## mixed-valence perovskite CsAuCl₃, neutral copper interstitial (Cuᵢ), 30-atom cell, from the pure elements
PBE+D3 results
remark: doubtful: it includes the strain energy of another functional's geometry
formation enthalpy: 1.10 eV

## Ta₂W₂S₅Se₃ in Cm, neutral sulfur antisite on the selenium site (S_{Se}) (site 1 of 3), 24-atom cell, from the pure elements
LAK results
remark: doubtful: it includes the strain energy of another functional's geometry
formation enthalpy: -0.80 eV

## YSc₂N₃ in C2/m, neutral scandium self-interstitial (Scᵢ), 24-atom cell, from the pure elements
DFT-PBE results
formation enthalpy: 6.34 eV

## YScN₂ in P4/mmm, neutral yttrium-site vacancy (V_{Y}), 32-atom cell, from the pure elements
DFT-r2SCAN results
formation enthalpy: 9.68 eV